First-principles data

Calculations on the reaction O-H* + MoCl5 → O-MoCl4* + HCl at a full inhibitor layer of dichlorodimethylsilane (bound by SiMe2Cl2 + H* → SiC2H6Cl* + HCl; 2.8 per nm²), less one molecule per cell, on amorphous SiO2 with 4.1 OH per nm² (1.45 nm² cell, gas at 10 Pa) with transition-state theory on HSE06-D3(BJ)//r²SCAN+rVV10 (remark: not checked against measurements; one patch of a glass that a learned potential made; the slab has a lower form; with estimated vibrations) yield a common logarithm of the net per-site reaction rate in s⁻¹ at 250 °C, competition from other reactions ignored of -2.3, a common logarithm of the net per-site reaction rate in s⁻¹ at 400 °C, competition from other reactions ignored of -2.1 and a common logarithm of the net per-site reaction rate in s⁻¹ at 550 °C, competition from other reactions ignored of -1.9.